DFT results

r2SCAN+U run on CoTcO3 (R3c) finished: volume = 10.6 Å³/atom